DFT results

At the VASP (HSE06 single points, Freysoldt) level, lone Nb in HfO2 at Δμ(O) = −4.3 eV (remark: Fermi level 2 eV below the conduction edge) shows a defect formation energy (DFE) of 0.535 eV.